Computed values

* isolated system of one neutral chlorine atom and one neutral xenon atom, lowest state identified, atoms colliding head-on, vs. initial relative kinetic energy: scalar-relativistic Hartree-Fock (remark: not checked against measurements) r_min at 1 eV 2.564 angstrom, r_min at 3 eV 2.194 angstrom, r_min at 10 eV 1.819 angstrom, r_min at 30 eV 1.492 angstrom, r_min at 100 eV 1.165 angstrom, r_min at 300 eV 0.862 angstrom
* isolated system of one neutral aluminum atom and one neutral nickel atom, lowest state identified, atoms colliding head-on, vs. initial relative kinetic energy: scalar-relativistic CCSD(T) (remark: not checked against measurements) r_min at 1 eV 1.610 angstrom, r_min at 3 eV 1.510 angstrom, r_min at 10 eV 1.323 angstrom, r_min at 30 eV 1.107 angstrom, r_min at 300 eV 0.663 angstrom, r_min at 1000 eV 0.4469 angstrom
* an isolated pair of neutral Hf and Au atoms, lowest electronic state found, head-on collision, by centre-of-mass energy: scalar-relativistic PBE0 (remark: not checked against measurements) r_min at 300 eV 0.998 angstrom, r_min at 1000 eV 0.767 angstrom, r_min at 3000 eV 0.582 angstrom
* isolated system of one neutral hydrogen atom and one neutral mercury atom, lowest state identified, atoms colliding head-on, vs. initial relative kinetic energy: scalar-relativistic Hartree-Fock (remark: not checked against measurements) r_min at 1000 eV 0.2277 angstrom, r_min at 3000 eV 0.1327 angstrom
* Ca–Ca pair (neutral atoms, isolated), lowest state identified, atoms colliding head-on, vs. initial relative kinetic energy: scalar-relativistic MP2 (remark: not checked against measurements) r_min at 1 eV 2.987 angstrom, r_min at 3 eV 2.429 angstrom, r_min at 30 eV 1.340 angstrom, r_min at 100 eV 0.978 angstrom, r_min at 300 eV 0.725 angstrom, r_min at 1000 eV 0.4781 angstrom
* Na–Na pair (neutral atoms, isolated), lowest state identified, atoms colliding head-on, vs. initial relative kinetic energy: scalar-relativistic MP2 (remark: not checked against measurements) r_min at 1 eV 1.903 angstrom, r_min at 3 eV 1.583 angstrom, r_min at 10 eV 1.268 angstrom, r_min at 30 eV 1.028 angstrom, r_min at 100 eV 0.783 angstrom, r_min at 300 eV 0.517 angstrom
* isolated system of one neutral technetium atom and one neutral lanthanum atom, lowest state identified, atoms colliding head-on, vs. initial relative kinetic energy: scalar-relativistic ωB97M-V (remark: not checked against measurements) r_min at 1 eV 1.735 angstrom, r_min at 3 eV 1.686 angstrom, r_min at 10 eV 1.577 angstrom, r_min at 30 eV 1.415 angstrom, r_min at 100 eV 1.191 angstrom, r_min at 300 eV 0.966 angstrom
* isolated system of one neutral krypton atom and one neutral indium atom, lowest state identified, atoms colliding head-on, vs. initial relative kinetic energy: scalar-relativistic PBE0 (remark: not checked against measurements) r_min at 1 eV 2.506 angstrom, r_min at 3 eV 2.179 angstrom, r_min at 10 eV 1.822 angstrom, r_min at 30 eV 1.507 angstrom, r_min at 100 eV 1.181 angstrom, r_min at 300 eV 0.923 angstrom